Calculated properties

crystal	symmetry	system	theory	result
CsMn2P2	I4/mmm	-	r²SCAN	bulk modulus 31 GPa
KS₄SiY	P2₁, no. 4	-	HSE	calculated band gap 3.91 eV
Hf₂NSn MAX phase(101̄1) surface	-	-	r²SCAN	work function 3.71 eV
Li₄Nb₃O₁₂Ta	R3, no. 146	substitutional vanadium on the Ta site	the study of a defect in DD-RSH-CAM (with r2SCAN's lattice and size correction)	donor ionisation energy EC − ED calculated with DD-RSH-CAM 4.11 eV